Calculated properties

Formula	System	Method	Remark	Result
aqueous etch step in which OH⁻ breaks the Si-O bond of the Al-silicate cluster SiF3-OAl(OH)2(H2O)	associative attack at 1 molar etchant, with 3 more water molecules included explicitly	LC-ωPBE-D3(BJ)/SMD//B3LYP-D4	this method missed its lab check; the change with temperature is unreliable; rough, as its top isn't a saddle; the metal has fewer neighbors than in many solids, so may react far more easily than its film; the metal may hold too few waters; forms with a further bridge, which can be much lower, were left out	log10 of the Eyring rate per bond in s⁻¹ (80 °C, 1 mol/L of etchant) 7.7
the aqueous cleavage of the Si-O bond of Si(OH)3-OAl(OH)2(H2O) (a cluster model of a silicate of Al) by HF	3 further explicit waters, etchant at 1 mol/L, associative path	LC-ωPBE-D3(BJ)/SMD//B3LYP-D4	this method missed its lab check; the change with temperature is unreliable; the metal has fewer neighbors than in many solids, so may react far more easily than its film; the metal may hold too few waters; forms with a further bridge, which can be much lower, were left out	log10 of the Eyring rate per bond in s⁻¹ (80 °C, 1 mol/L of etchant) 5.6
H3O⁺-assisted cleavage of the Si–Ge bond by HF in water for the SiH(OH)2-GeH3 cluster model of SiGe	microsolvated by 3 additional H2O, c(preassociated etchant) = 1 mol/L, associative path	ωB97M-V/C-PCM//B3LYP-D4	this method missed its lab check; the change with temperature is unreliable; ωB97M-V's barriers for Ge and SiGe are far above those from measured etch rates	log10 of the Eyring rate per bond in s⁻¹ (80 °C, 1 mol/L of preassociated etchant) -2.0
In–As bond oxidation in In(OH)2(H2O)-AsH2 (InAs cluster model) by aqueous H2O2	3 additional explicit water molecules, 1 M etchant, stepwise oxidation	DLPNO-CCSD(T)/CBS//B3LYP-D4 plus ωB97M-V/SMD solvation	this method missed its lab check; the change with temperature is unreliable; the metal has fewer neighbors than in many solids, so may react far more easily than its film; the metal may hold too few waters; ωB97M-V's barriers on metals are below measured ones	log10 of the Eyring rate per bond in s⁻¹ (80 °C, 1 mol/L of etchant) -1.8
aqueous cleavage of the Si-H bond of Si-H at a corner of a ten-atom cage cut from silicon and capped with H, as on a (111) face (a cluster model of silicon) by OH⁻ with N(CH3)4⁺	microsolvated by 3 additional H2O, c(preassociated etchant) = 1 mol/L, associative path	ωB97M-V/C-PCM//B3LYP-D4	this method missed its lab check; the change with temperature is unreliable	log10 of the Eyring rate per bond in s⁻¹ (80 °C, 1 mol/L of preassociated etchant) 0.5
wet-etch step in which H3PO4 in water breaks the Mo-O bond of the MoO3 cluster model MoO2(OH)-OMoO2OH	no added explicit water, 1 mol L⁻¹ etchant, pathway initiated by coordination of the incoming group at the metal	LC-ωPBE-D3(BJ)/SMD//B3LYP-D4	this method missed its lab check; the change with temperature is unreliable; the metal has fewer neighbors than in many solids, so may react far more easily than its film; the metal may hold too few waters; ωB97M-V's barriers on metals are below measured ones; forms with a further bridge, which can be much lower, were left out	log10 of the Eyring rate per bond in s⁻¹ (80 °C, 1 mol/L of etchant) 7.5; log10 of the Eyring rate per bond in s⁻¹ (160 °C, 1 mol/L of etchant) 7.0
hydrolytic cleavage of the silicon–oxygen bond of the SiO2 model compound Si(OH)F2-OSiH3 by H2O in an aqueous medium	associative pathway in pure water, 2 extra explicit H2O	PBE0-D3(BJ)/SMD//B3LYP-D4	this method missed its lab check; the change with temperature is unreliable	log10 of the Eyring rate per bond in s⁻¹ (80 °C, in pure water) 3.4; log10 of the Eyring rate per bond in s⁻¹ (160 °C, in pure water) 3.6
the aqueous cleavage of the Si-N bond of SiF3-NHSi(CH3)3 (a cluster model of SiCN) by water (helped by H3PO4)	3 further explicit waters, etchant at 1 mol/L, associative path	r2SCAN-D4/SMD//B3LYP-D4	this method missed its lab check; the change with temperature is unreliable; ωB97M-V's Si-N barriers are far below those from measured etch rates	log10 of the Eyring rate per bond in s⁻¹ (80 °C, 1 mol/L of etchant) 5.0; log10 of the Eyring rate per bond in s⁻¹ (160 °C, 1 mol/L of etchant) 5.8
Si-C scission of SiF3-CH2OH by F⁻ in water, modelling a low-k film before or after plasma exposure	associative attack at 1 molar etchant, with 3 more water molecules included explicitly	LC-ωPBE-D3(BJ)/SMD//B3LYP-D4	this method missed its lab check; the change with temperature is unreliable	log10 of the Eyring rate per bond in s⁻¹ (80 °C, 1 mol/L of etchant) -5.7
aqueous cleavage of the Zn-O bond of Zn(OH)(H2O)2-OZn(OH)(H2O)2 (a cluster model of an oxide of In, Ga, Zn or Sn, such as IGZO or ITO) by HF2⁻ with NH4⁺	1 M pre-complexed etchant, +3 explicit H2O, new metal-ligand bond forms first	PBE0-D3(BJ)/SMD//B3LYP-D4	this method missed its lab check; the change with temperature is unreliable; the metal has fewer neighbors than in many solids, so may react far more easily than its film; the metal may hold too few waters; ωB97M-V's barriers on metals are below measured ones; forms with a further bridge, which can be much lower, were left out	log10 of the Eyring rate per bond in s⁻¹ (80 °C, 1 mol/L of preassociated etchant) 2.5
the aqueous cleavage of the Si-N bond of Si(OH)3-NHSi(OH)3 (a cluster model of silicon nitride) by HF2⁻ with NH4⁺	3 further explicit waters, etchant at 1 mol/L, its parts already together, associative path	PBE0-D3(BJ)/SMD//B3LYP-D4	this method missed its lab check; the change with temperature is unreliable; ωB97M-V's Si-N barriers are far below those from measured etch rates	log10 of the Eyring rate per bond in s⁻¹ (80 °C, 1 mol/L of preassociated etchant) 4.1
H2PO4⁻ attack on the Si-O bond of Si(OH)2-O in the Si(OH)2O(SiH2O)3 ring, a cluster model of SiO2, in water	associative attack at 1 molar etchant, with 3 more water molecules included explicitly	PBE0-D3(BJ)/SMD//B3LYP-D4	this method missed its lab check; the change with temperature is unreliable	log10 of the Eyring rate per bond in s⁻¹ (80 °C, 1 mol/L of etchant) 1.0; log10 of the Eyring rate per bond in s⁻¹ (160 °C, 1 mol/L of etchant) 1.2
the aqueous cleavage of the Si-O bond of Si(OSiH3)3-OH (a cluster model of SiO2) by H3PO4 with H3O⁺	3 further explicit waters, etchant at 1 mol/L, its parts already together, associative path	LC-ωPBE-D3(BJ)/SMD//B3LYP-D4	this method missed its lab check; the change with temperature is unreliable	log10 of the Eyring rate per bond in s⁻¹ (80 °C, 1 mol/L of preassociated etchant) 1.8; log10 of the Eyring rate per bond in s⁻¹ (160 °C, 1 mol/L of preassociated etchant) 1.8
Si-Si bond-cleavage reaction of Si(OH)3-SiH2BH3⁻ with HF2⁻ in aqueous medium (B-doped Si cluster model)	associative attack at 1 molar etchant, with 3 more water molecules included explicitly	LC-ωPBE-D3(BJ)/SMD//B3LYP-D4	this method missed its lab check; the change with temperature is unreliable; continuum solvation is poor at so high a charge	log10 of the Eyring rate per bond in s⁻¹ (80 °C, 1 mol/L of etchant) -10.7
water attack on the Ge-H bond of the GeH2(GeH3)-H cluster (model for Ge), aided by H3PO4, in aqueous solution	microsolvated by 3 additional H2O, c(etchant) = 1 mol/L, direct path without an adduct	LC-ωPBE-D3(BJ)/SMD//B3LYP-D4	this method missed its lab check; the change with temperature is unreliable; ωB97M-V's barriers for Ge and SiGe are far above those from measured etch rates	log10 of the Eyring rate per bond in s⁻¹ (80 °C, 1 mol/L of etchant) -11.5; log10 of the Eyring rate per bond in s⁻¹ (160 °C, 1 mol/L of etchant) -8.7
aqueous-phase attack of the H2F3⁻ ion that cleaves the Si–N bond of Si(NHSiH3)(NH2)2-NHSiH3 (a cluster representing silicon nitride)	associative attack at 1 molar etchant, with 3 more water molecules included explicitly	r2SCAN-D4/SMD//B3LYP-D4	this method missed its lab check; the change with temperature is unreliable; probably overstates the barrier, as another protonated group would leave first; ωB97M-V's Si-N barriers are far below those from measured etch rates	log10 of the Eyring rate per bond in s⁻¹ (80 °C, 1 mol/L of etchant) 6.2
hydrolytic cleavage of the indium–oxygen bond of the In2O3 model compound InCl2(H2O)-OIn(OH)2(H2O) by H2O in an aqueous medium	3 extra explicit H2O, pure water, hydrolysis reaction	LC-ωPBE-D3(BJ)/SMD//B3LYP-D4	this method missed its lab check; the change with temperature is unreliable; the metal has fewer neighbors than in many solids, so may react far more easily than its film; the metal may hold too few waters; ωB97M-V's barriers on metals are below measured ones; forms with a further bridge, which can be much lower, were left out	log10 of the Eyring rate per bond in s⁻¹ (80 °C, in pure water) 7.2; log10 of the Eyring rate per bond in s⁻¹ (160 °C, in pure water) 8.4
the aqueous cleavage of the Si-N bond of Si(OH)3-NHSiH3 (a cluster model of silicon nitride) by OH⁻	4 further explicit waters, etchant at 1 mol/L, associative path	ωB97M-V/C-PCM//B3LYP-D4	this method missed its lab check; the change with temperature is unreliable; ωB97M-V's Si-N barriers are far below those from measured etch rates	log10 of the Eyring rate per bond in s⁻¹ (80 °C, 1 mol/L of etchant) 3.5
the aqueous cleavage of the B-O bond of B(OH)2-OSi(OH)3 (a cluster model of borosilicate glass) by OH⁻	1 further explicit water, etchant at 1 mol/L, associative path	DLPNO-CCSD(T)/CBS//B3LYP-D4 plus ωB97M-V/SMD solvation	this method missed its lab check; the change with temperature is unreliable; with so few waters the barrier may be far off	log10 of the Eyring rate per bond in s⁻¹ (80 °C, 1 mol/L of etchant) 5.4
wet-etch step in which HF in water breaks the Si-O bond of the SiO2 cluster model Si(OH)2F-OSiH3	associative attack at 1 molar etchant, with 2 more water molecules included explicitly	LC-ωPBE-D3(BJ)/SMD//B3LYP-D4	this method missed its lab check; the change with temperature is unreliable	log10 of the Eyring rate per bond in s⁻¹ (80 °C, 1 mol/L of etchant) 3.7
oxidation of the Si-Si bond of SiHF2-SiH3 (Si cluster model) by H2O2(aq) with F⁻(aq)	3 more explicit waters, c(etchant) = 1 mol/L, etchant preassembled, oxidation in multiple steps	LC-ωPBE-D3(BJ)/SMD//B3LYP-D4	this method missed its lab check; the change with temperature is unreliable	log10 of the Eyring rate per bond in s⁻¹ (80 °C, 1 mol/L of preassociated etchant) 1.4
the aqueous cleavage of the Ti-O bond of Ti(OH)F2-OTi(OH)3 (a cluster model of TiO2) by acid hydrolysis with H3O⁺	3 further explicit waters, etchant at 1 mol/L, hydrolysis	LC-ωPBE-D3(BJ)/SMD//B3LYP-D4	this method missed its lab check; the change with temperature is unreliable; the metal has fewer neighbors than in many solids, so may react far more easily than its film; the metal may hold too few waters; ωB97M-V's barriers on metals are below measured ones; forms with a further bridge, which can be much lower, were left out	log10 of the Eyring rate per bond in s⁻¹ (80 °C, 1 mol/L of etchant) 6.5; log10 of the Eyring rate per bond in s⁻¹ (160 °C, 1 mol/L of etchant) 7.2
the aqueous cleavage of the Si-Si bond of Si(OH)3-SiH2F (a cluster model of silicon) by F⁻	3 further explicit waters, etchant at 1 mol/L, associative path	DLPNO-CCSD(T)/CBS//B3LYP-D4 plus ωB97M-V/SMD solvation	this method missed its lab check; the change with temperature is unreliable	log10 of the Eyring rate per bond in s⁻¹ (80 °C, 1 mol/L of etchant) 3.6
aqueous cleavage of the Ti-N bond of Ti(OH)3-NHTi(OH)3 (a cluster model of the oxidised surface of a nitride of Ti) by two HF	1 M pre-complexed etchant, +3 explicit H2O, new metal-ligand bond forms first	r2SCAN-D4/SMD//B3LYP-D4	this method missed its lab check; the change with temperature is unreliable; the metal has fewer neighbors than in many solids, so may react far more easily than its film; the metal may hold too few waters; ωB97M-V's barriers on metals are below measured ones; forms with a further bridge, which can be much lower, were left out	log10 of the Eyring rate per bond in s⁻¹ (80 °C, 1 mol/L of preassociated etchant) 8.2
ScCl2(H2O)-NHSc(OH)2(H2O) + H2O2(aq) Sc-N bond-cleavage step without O-O scission, on a cluster model of ScN	3 extra explicit H2O, [etchant] = 1 M, incoming ligand coordinates to the metal first	r2SCAN-D4/SMD//B3LYP-D4	this method missed its lab check; the change with temperature is unreliable; rough, as its top isn't a saddle; the metal has fewer neighbors than in many solids, so may react far more easily than its film; the metal may hold too few waters; ωB97M-V's barriers on metals are below measured ones; forms with a further bridge, which can be much lower, were left out	log10 of the Eyring rate per bond in s⁻¹ (80 °C, 1 mol/L of etchant) 5.0
aqueous cleavage of the Si-O bond of Si(OSi(OH)3)(OH)2-OSi(OH)3 (a cluster model of SiO2) by water (helped by H3PO4)	associative attack at 1 molar etchant, with 3 more water molecules included explicitly	r2SCAN-D4/SMD//B3LYP-D4	this method missed its lab check; the change with temperature is unreliable	log10 of the Eyring rate per bond in s⁻¹ (80 °C, 1 mol/L of etchant) 2.0; log10 of the Eyring rate per bond in s⁻¹ (160 °C, 1 mol/L of etchant) 1.5
the aqueous cleavage of the Zr-O bond of Zr(OH)3-OZr(OH)3 (a cluster model of ZrO2) by acid hydrolysis with H3O⁺	no further explicit waters, etchant at 1 mol/L, hydrolysis	r2SCAN-D4/SMD//B3LYP-D4	this method missed its lab check; the change with temperature is unreliable; the metal has fewer neighbors than in many solids, so may react far more easily than its film; the metal may hold too few waters; with so few waters the barrier may be far off; ωB97M-V's barriers on metals are below measured ones; forms with a further bridge, which can be much lower, were left out	log10 of the Eyring rate per bond in s⁻¹ (80 °C, 1 mol/L of etchant) 4.1; log10 of the Eyring rate per bond in s⁻¹ (160 °C, 1 mol/L of etchant) 5.7
aqueous cleavage of the Si-O bond of Si(OH)F2-OH by HF2⁻ with NH4⁺	microsolvated by 3 additional H2O, c(preassociated etchant) = 1 mol/L, associative path	r2SCAN-D4/SMD//B3LYP-D4	this method missed its lab check; the change with temperature is unreliable	log10 of the Eyring rate per bond in s⁻¹ (80 °C, 1 mol/L of preassociated etchant) 7.7
hydrolytic cleavage of the germanium–oxygen bond of the GeO2 model compound Ge(OGeH3)2(OH)-OGeH3 by H2O in an aqueous medium	associative pathway in pure water, 3 extra explicit H2O	ωB97M-V/C-PCM//B3LYP-D4	this method missed its lab check; the change with temperature is unreliable	log10 of the Eyring rate per bond in s⁻¹ (80 °C, in pure water) 2.3; log10 of the Eyring rate per bond in s⁻¹ (160 °C, in pure water) 2.4
Zr–N bond-breaking step in wet etching of surface-oxidized zirconium nitride by aqueous H2O2 (Zr(OH)3-NHZr(OH)3 cluster, no O–O scission)	3 extra explicit H2O, [etchant] = 1 M, incoming ligand coordinates to the metal first	ωB97M-V/SMD//B3LYP-D4	this method missed its lab check; the metal has fewer neighbors than in many solids, so may react far more easily than its film; the metal may hold too few waters; ωB97M-V's barriers on metals are below measured ones; forms with a further bridge, which can be much lower, were left out	log10 of the Eyring rate per bond in s⁻¹ (25 °C, 1 mol/L of etchant) 2.5
hydrolytic splitting of the Ge–Ge bond of the Ge model cluster GeH2(OH)-GeH3 in water with the help of NH3	associative attack at 1 molar etchant, with 3 more water molecules included explicitly	LC-ωPBE-D3(BJ)/SMD//B3LYP-D4	this method missed its lab check; the change with temperature is unreliable; ωB97M-V's barriers for Ge and SiGe are far above those from measured etch rates	log10 of the Eyring rate per bond in s⁻¹ (80 °C, 1 mol/L of etchant) -6.4
Si-H bond breaking of SiH(CH3)2-H, modeling H-rich SiC or SiCO, by HF2⁻ in aqueous medium	microsolvated by 3 additional H2O, c(etchant) = 1 mol/L, direct path without an adduct	LC-ωPBE-D3(BJ)/SMD//B3LYP-D4	this method missed its lab check; the change with temperature is unreliable	log10 of the Eyring rate per bond in s⁻¹ (80 °C, 1 mol/L of etchant) -1.1